First-principles data

| Crystal | Symmetry | System | Theory | Vacuum work function [eV] |
|---|---|---|---|---|
| NaTmO2 | I41/amd | (001) slab, 7.7 Å film | DFT (PBE) | 3.82 |